Simulation summary

crystal & symmetry & method & result \\
\hline
strontium scandium niobium oxide Sr$_{2}$ScNbO$_{6}$ & C2/m & r2SCAN with spin–orbit coupling & valence-band spin splitting 0.00 meV; VB spin-splitting coefficient α 0.00 eV Å; energy separation of the spin-split conduction bands 0.00 meV; conduction-band spin-splitting coefficient α 0.00 eV Å \\
LuZn3GaO6 & R3m & r2SCAN with spin–orbit coupling & valence-band spin splitting 0.00 meV; VB spin-splitting coefficient α 0.06 eV Å; energy separation of the spin-split conduction bands 0.00 meV \\
LuTaO4 & P21/c & r2SCAN with spin–orbit coupling & valence-band spin splitting 0.00 meV; VB spin-splitting coefficient α 0.00 eV Å; energy separation of the spin-split conduction bands 0.00 meV; conduction-band spin-splitting coefficient α 0.00 eV Å \\
InCuSb$_{2}$Se$_{5}$ & Cmc2$_{1}$ & r2SCAN with spin–orbit coupling & valence-band spin splitting 0.00 meV; energy separation of the spin-split conduction bands 0.00 meV; conduction-band spin-splitting coefficient α 0.19 eV Å \\
Cs$_{2}$SeO$_{3}$ & P-3m1 & r2SCAN with spin–orbit coupling & valence-band spin splitting 0.00 meV; VB spin-splitting coefficient α 0.00 eV Å; energy separation of the spin-split conduction bands 0.00 meV; conduction-band spin-splitting coefficient α 0.00 eV Å \\
rubidium sodium magnesium chloride Rb$_{2}$NaMgCl$_{5}$ & Cmc2$_{1}$ & r2SCAN with spin–orbit coupling & valence-band spin splitting 0.00 meV; energy separation of the spin-split conduction bands 0.00 meV \\
Li2NbOF5 & C2 & r2SCAN with spin–orbit coupling & valence-band spin splitting 0.00 meV; energy separation of the spin-split conduction bands 0.00 meV \\
Ba$_{2}$LiAsO & P2$_{1}$/m & r2SCAN with spin–orbit coupling & valence-band spin splitting 0.00 meV; VB spin-splitting coefficient α 0.00 eV Å; energy separation of the spin-split conduction bands 0.00 meV; conduction-band spin-splitting coefficient α 0.00 eV Å \\
C$_{10}$H$_{18}$O$_{4}$ & P-1 & r2SCAN with spin–orbit coupling & valence-band spin splitting 0.00 meV; VB spin-splitting coefficient α 0.00 eV Å; energy separation of the spin-split conduction bands 0.00 meV; conduction-band spin-splitting coefficient α 0.00 eV Å \\
Sn$_{3}$Se$_{2}$S$_{2}$ & C2/m & r2SCAN with spin–orbit coupling & valence-band spin splitting 0.00 meV; VB spin-splitting coefficient α 0.00 eV Å; energy separation of the spin-split conduction bands 0.00 meV; conduction-band spin-splitting coefficient α 0.00 eV Å \\
potassium gold tantalum sulfide K$_{2}$AuTaS$_{4}$ & Fddd & r2SCAN with spin–orbit coupling & valence-band spin splitting 0.00 meV; VB spin-splitting coefficient α 0.00 eV Å; energy separation of the spin-split conduction bands 0.00 meV; conduction-band spin-splitting coefficient α 0.00 eV Å \\
Cd$_{3}$Mg$_{2}$TeS$_{4}$ & I-4m2 & r2SCAN with spin–orbit coupling & valence-band spin splitting 1 meV; VB spin-splitting coefficient α 0.09 eV Å; energy separation of the spin-split conduction bands 0.00 meV \\